{"formula": "non-crystalline Ga-Zn oxide of metal composition Ga:Zn = 1:1", "case": "O atom (neighbours Ga at 1.90 Å (which has 3 O), Zn at 1.99 Å (4 O), Zn at 2.04 Å (4 O), Zn at 2.13 Å (4 O); 3.44 Å from the defect) at an O vacancy (charge +1; the missing O was bonded to 1 Ga and 3 Zn; nearest metals Ga at 1.9 Å, Zn at 2.5 Å, Zn at 2.6 Å, Zn at 2.7 Å and Ga at 3.6 Å)", "xc": "LAK on r2SCAN geometries", "remark": "a learned potential made the glass; this form is never the stable one in HSE06", "s-projected atomic spin population (PAW sphere) [electrons]": 0.008, "p-projected spin density integrated over the atomic PAW sphere [electrons]": 0.067}
{"formula": "In4AsP3", "sg": "P-43m", "case": "interstitial W, an ordered alloy, with the pure elements as reservoirs", "xc": "HSE06 hybrid DFT", "remark": "a lower state may be missing; a hybrid suits this metal reservoir poorly; not checked against measurements", "defect formation energy at mid-gap [eV]": 4.62, "most stable charge state with the Fermi level at midgap [e]": 2, "formation energy in the +4 charge state with the Fermi level at the valence band maximum [eV]": 2.98, "formation energy in the +3 charge state with the Fermi level at the valence band maximum [eV]": 3.08, "formation energy in the +2 charge state with the Fermi level at the valence band maximum [eV]": 3.47, "formation energy in the +1 charge state with the Fermi level at the valence band maximum [eV]": 4.22}